{"compound": "NaMgP", "space_group": "P6_3mc", "system": "+2.25% biaxial strain in (0001), no Poisson relaxation", "method": "LDA", "strain energy E_s [meV/atom]": 8.921, "mean in-plane stress (negative in compression) [GPa]": 2.757}
{"compound": "InGaPSb", "space_group": "R3m", "system": "-1.5% biaxial strain in the (0001) plane", "method": "PBEsol", "strain energy E_s [meV/atom]": 5.169, "mean in-plane stress (negative in compression) [GPa]": -2.044}
{"compound": "ordered WS1.5Se0.5", "space_group": "Cm", "system": "-1.5% strain along [010], no Poisson relaxation", "method": "PBE+D3(BJ)", "strain energy E_s [meV/atom]": 3.364, "uniaxial stress (tension positive) [GPa]": -3.838}
{"compound": "ordered W0.125Mo0.875N", "space_group": "Cm", "system": "+3% biaxial strain in (010), no Poisson relaxation", "method": "SevenNet-0 (machine-learned potential)", "strain energy E_s [meV/atom]": 43.64, "mean in-plane stress (negative in compression) [GPa]": 20.79}